[r2SCAN] IrBe3 (space group P63/mmc), (21-30) surface: surface formation energy = 1.8 J/m2
[HSE06] MnSn2O5 (space group Cc): calculated Eg^dir = 1.86 eV, calculated density = 6.31 g cm⁻³, formation energy with respect to competing phases = 38 meV atom⁻¹
[G0W0 with spin-orbit coupling] LuYAl2O6 (space group Pmn21): calculated E_gap = 8.7 eV
[PBEsol] NbW2B (space group Cmcm), (170)-oriented surface: WF = 4.8 eV
[a learned potential, on slabs that it relaxed and DFT didn't] pentatitanium trisilicide (space group P6_3/mcm), face: (0 0 1): area-weighted surface energy of the Wulff shape (MLIP-relaxed slabs, no DFT relaxation) = 2.47 J/m2, surface area share of the dominant form in the equilibrium morphology (slabs relaxed by ML potential, not DFT) = 30 %, Wulff shape flatness (MLIP-relaxed slabs, no DFT relaxation) = 1.15, equilibrium crystal shape (ECS) elongation from MLFF-relaxed slabs without DFT relaxation = 1, Wulff shape sphericity (MLIP-relaxed slabs, no DFT relaxation) = 0.97, area fraction of {001} facets in the Wulff shape (MLIP-relaxed slabs, no DFT relaxation) = 2 %
[PBE0] YBiO2Cl2 (space group Pmm2): calculated E_gap = 5.3 eV
[r2SCAN] Ba7Hf4Nb2O19 (space group I4/mmm): calculated density = 7.59 g cm⁻³, formation energy with respect to competing phases = 5 meV atom⁻¹, cohesive energy Ec = 6.76 eV/atom, electronic density of states at the Fermi level N(EF) = 0.08 per eV per atom
[DD-r2SCANH with spin-orbit coupling] ordered Ba0.25Ca1.75NBr (space group R3m): calculated E_gap = 3.9 eV
[HSE06] Li5Ga4Al11O10N10 (space group Pmc21): E_form = -2.0 eV/atom
[HSE06] AgInOF2 (space group Pnma): calculated E_gap = 1.8 eV
[r2SCAN+rVV10] NaMg2GaTe4 (space group Pc): E_form = -0.8 eV/atom
[r2SCAN] NaAg2MgZnGa3S8 (space group P2): atomic volume = 22 Å³ per atom